transition-state theory on r²SCAN+rVV10 run on amorphous SiO2 with 4.1 OH/nm², reaction O-[C3H9Si]* + MoF6 → O-MoF5* + [C3H9Si]F at a full inhibitor layer of (dimethylamino)trimethylsilane (bound by SiMe3(NMe2) + H* → SiC3H9* + C2H7N; 2.8 per nm²), at a gas pressure of 10 Pa, in a 1.45 nm² simulation cell (remark: not checked against measurements; one patch of a glass that a learned potential made; the slab has a lower form; with estimated vibrations) finished: log10 of the net rate per site in s⁻¹, ignoring competing reactions (250 °C) = -13.2, log10 of the net rate per site in s⁻¹, ignoring competing reactions (400 °C) = -10.1, log10 of the net rate per site in s⁻¹, ignoring competing reactions (550 °C) = -8.1